Within MS2, Mn3Al3SiGe2 (No. 39) (remark: doubtful: it includes the strain energy of another functional's geometry) is found to have an enthalpy of formation of -0.28 eV atom⁻¹. Within optB88-vdW, SnMoSSe3 (Pm) (remark: doubtful: it includes the strain energy of another functional's geometry) is found to have an enthalpy of formation of -0.40 eV atom⁻¹.